Simulation summary

crystal	space group	case	method	remark	²⁷Al Fermi contact coupling A_iso [MHz]	axial hyperfine coupling constant b of ²⁷Al with A∥ = a + 2b [MHz]
wurtzite AlN	P63mc	Al on N's site, charge -1, spin 1/2, about Cs symmetry, nucleus: Al with 4 Al at 2.25 to 2.27 Å, part of the defect and with the most spin	r²SCAN on HSE06 geometries	the isotropic part lacks core polarization	19.9	60.8
alpha-Al2O3	R-3c	Ga on Al's site, charge +1, spin 1/2, about C1 symmetry, nucleus: Al with 6 O at 1.82 to 2.00 Å, 1.85 Å from the atom with the most spin	DD-PBE0 on HSE06 geometries	the isotropic part lacks core polarization	-29.0	0.94